DFT results

Compound  Symmetry  Case  Functional  Remark  Result
monoclinic hafnium tetraiodide  C2/c, monoclinic  substitutional Te on the I site (Te_I), frac. coords [0.17, 0.12, 0.37], Wyckoff symbol 8f  r²SCAN+rVV10 with HSE06 band edges  -  unpaired-spin count for q = +1 0.00; unpaired-spin count for q = 0 1; unpaired-spin count for q = -1 0.00
monoclinic TaLi5O5  C2/m, monoclinic  Ta interstitial (Ta_i)  r²SCAN with HSE06 band edges  further charges may be stable  unpaired-spin count for q = +5 0.00; unpaired-spin count for q = +4 1; unpaired-spin count for q = +3 0.00; unpaired-spin count for q = +2 1
Cu2Al2Te3S  C2  Cu on Al's site  r²SCAN+rVV10 with HSE06 band edges  further charges may be stable  unpaired-spin count for q = 0 2; unpaired-spin count for q = -1 1; unpaired-spin count for q = -2 0.00
trigonal In4Sc2O9  P-3c1, trigonal  substitutional N on the O site (N_O), 12g site at (0.04, 0.36, 0.92)  r²SCAN with HSE06 band edges  further charges may be stable  unpaired-spin count for q = +3 0.00; unpaired-spin count for q = 0 1; unpaired-spin count for q = -1 0.00
monoclinic Al6NaRb2F21  C2, monoclinic  Rb antisite on the Na site (Rb_Na)  r²SCAN with HSE06 band edges  By its imaginary polar vibration the perfect crystal would distort at 0 K, and these numbers are for the undistorted form  unpaired-spin count for q = +1 1; unpaired-spin count for q = 0 0.00
CaGeO3  I41/a  Li on Ca's site, site 8c at 0 0 0  r²SCAN with HSE06 band edges  -  unpaired-spin count for q = +3 0.00; unpaired-spin count for q = +2 1; unpaired-spin count for q = +1 0.00; unpaired-spin count for q = 0 1; unpaired-spin count for q = -1 0.00
BaCa2(CO3)2F2  Cmcm  La on Ba's site  r²SCAN with HSE06 band edges  further charges may be stable  unpaired-spin count for q = +1 0.00; unpaired-spin count for q = 0 1
orthorhombic Bi2TeO6  Cmce, orthorhombic  vacant Bi site (Va_Bi)  r²SCAN with HSE06 band edges  further charges may be stable; By its imaginary polar vibration the perfect crystal would distort at 0 K, and these numbers are for the undistorted form  unpaired-spin count for q = +2 1; unpaired-spin count for q = +1 2; unpaired-spin count for q = -3 0.00
tetragonal V2ZrCaO8  I-4m2, tetragonal  Zr antisite on the vanadium site (Zr_V), 2b site (0, 0, 0.5)  r²SCAN with HSE06 band edges  -  unpaired-spin count for q = +2 1; unpaired-spin count for q = +1 0.00; unpaired-spin count for q = -1 0.00
monoclinic SnHfSi2O7  C2, monoclinic  vacant Sn site (Va_Sn)  r²SCAN with HSE06 band edges  further charges may be stable  unpaired-spin count for q = +2 0.00; unpaired-spin count for q = -1 1; unpaired-spin count for q = -2 0.00
cubic TaAg3S4  P-43m, cubic  substitutional W on the Ta site (W_Ta)  r²SCAN+rVV10 with HSE06 band edges  -  unpaired-spin count for q = +1 0.00; unpaired-spin count for q = 0 1; unpaired-spin count for q = -1 2
geikielite (magnesium titanate)  -  O interstitial (O_i)  r²SCAN with HSE06 band edges  further charges may be stable  unpaired-spin count for q = +4 0.00; unpaired-spin count for q = +3 1; unpaired-spin count for q = +1 1; unpaired-spin count for q = 0 0.00; unpaired-spin count for q = -2 0.00